Computed values

Formula, Symmetry, Method, Shear modulus G [GPa], Modulus of elasticity [GPa]
Sc5SbS4, Immm, DFT (r2SCAN), 54, 136
Mg2Ni4C, I41/amd, DFT (PBEsol), 72, 187
Nb3GaN, Cmcm, DFT (r2SCAN), 101, 263
Cd12Zn3GeSe16, I-43m, r2SCAN+rVV10, 12, 33
Ni2CrS4, Imma, DFT (r2SCAN), 42, 107
Al4Bi3As, I-42m, r2SCAN+rVV10, 30, 75
Sr3Nb4O12, Im-3, r2SCAN+rVV10, 105, 266
strontium metatantalate (SrTa2O6), Pbam, DFT (r2SCAN), 65, 168
Ti2Cr2C3, C2/m, DFT (r2SCAN), 138, 335
ZrTaC2, R-3m, DFT (LDA), 215, 522
Ba3HfTa4O15, P4/mbm, r2SCAN+rVV10, 103, 260
double perovskite Ba2MgMoO6, -, DFT (r2SCAN), 82, 204
Ta2Se, C2/m, DFT (r2SCAN), 69, 179
Sr8Pd23NbO32, Imm2, DFT (r2SCAN), 65, 173
GeAs4Te8, F-43m, r2SCAN+rVV10, 9, 25
cesium hexachlorotungstate(V) (CsWCl6), C2/c, DFT (r2SCAN), 5, 13
NaCl-type gallium telluride, -, DFT (r2SCAN), 24, 62
ZnGa2GeN4, Pmn21, DFT (r2SCAN), 109, 275
titanium pyroarsenate (TiAs2O7), C2/c, DFT (r2SCAN), 56, 139
Ca4Al2Si2O11, C2, DFT (r2SCAN), 89, 223
Nb4Mo3Ru, Pmmm, DFT (r2SCAN), 94, 249
Zr3N, R-3c, DFT (r2SCAN), 69, 178
Sm2Rh3Zn, R-3m, DFT (r2SCAN), 43, 118
Ta5W3, P4/mmm, DFT (r2SCAN), 64, 177